gaseous PtCp2 by ωB97M-V//PBE0-D3(BJ) => multiplicity of the most stable spin state 1
gaseous Fe(thd)2, thd: 2,2,6,6-tetramethyl-3,5-heptanedionato by ωB97M-V//PBE0-D3(BJ) => multiplicity of the most stable spin state 5
gaseous Mg(NMe2)⁺, cation of: (dimethylamido)magnesium by ωB97M-V//ωB97X-D3(BJ) (remark: a ground state's spin is unsure) => GS spin multiplicity 3
gaseous Ag(hfac), hfac: hexafluoroacetylacetonato by ωB97M-V//PBE0-D3(BJ) => multiplicity of the most stable spin state 1
gaseous LaF2 by ωB97M-V//PBE0-D3(BJ) => multiplicity of the most stable spin state 2
gaseous Ga(tfac), tfac: trifluoroacetylacetonato by ωB97M-V//PBE0-D3(BJ) => multiplicity of the most stable spin state 1
gaseous SnH2Et⁺, cation of: ethyldihydridotin by ωB97M-V//ωB97X-D3(BJ) => GS spin multiplicity 1
gaseous Cu(hfac)2(NCMe), NCMe: acetonitrile, hfac: hexafluoroacetylacetonato by ωB97M-V//PBE0-D3(BJ) => multiplicity of the most stable spin state 2
gaseous La(OMe)⁻, anion of: methoxolanthanum by ωB97M-V//ωB97X-D3(BJ) => GS spin multiplicity 2
gaseous Rh(NMe2)2⁺, cation of: bis(dimethylamido)rhodium by ωB97M-V//ωB97X-D3(BJ) (remark: a ground state's spin is unsure; spin-contaminated) => GS spin multiplicity 1
gaseous Sn(O2CH)2, name: bis(formato)tin by ωB97M-V//ωB97X-D3(BJ) => GS spin multiplicity 1
gaseous CoHCl3 by ωB97M-V//ωB97X-D3(BJ) (remark: spin-contaminated; a species has a lower, rearranged form) => GS spin multiplicity 2
gaseous FeH(CO)2, name: dicarbonylhydridoiron by ωB97M-V//ωB97X-D3(BJ) (remark: a ground state's spin is unsure) => GS spin multiplicity 4
gaseous RhH2F, name: fluorodihydridorhodium by ωB97M-V//ωB97X-D3(BJ) (remark: a species has a lower, rearranged form) => GS spin multiplicity 1
gaseous TiCp(OMe)2⁻, anion of: (cyclopentadienyl)dimethoxotitanium by ωB97M-V//ωB97X-D3(BJ) (remark: a ground state's spin is unsure; more diffuse functions might bind the anion more; the ion is at best metastable) => GS spin multiplicity 1
gaseous Ni(OAc)⁺, cation of: (acetato)nickel by ωB97M-V//ωB97X-D3(BJ) => GS spin multiplicity 3